a photodiode's simulation (drift-diffusion, with HSE06's gap and AMSET on r2SCAN's bands) run on monoclinic Y3ONS2 in C2/m finished: photodiode 3 dB bandwidth = 3.33 GHz, efficiency-bandwidth product = 3.33 GHz, saturation current density J_sat = 444.3 A/cm², QE (λ = 266 nm) = 100 %
HSE06+D3 run on triclinic C10H17 in P-1 finished: E_f = -0.1 eV atom⁻¹